Simulation summary

gamma-Fe$_{2}$O$_{6}$W by Boltzmann equation in r2SCAN+U (remark: without scattering by spins) → ratio of the lattice thermal conductivity in r2SCAN+U at 300 K in the best direction to that in the worst 1.77, lattice thermal conductivity in r2SCAN+U at 300 K in the worst direction 3.51 W/(m K), mean lattice thermal conductivity at 300 K by the Boltzmann equation in r2SCAN+U 4.86 W/(m K)